First-principles data

The (10-16) surface of Ti4SiC3 (P63/mmc) was studied in r²SCAN, where its surface energy per unit area equals 2.9 J m-2.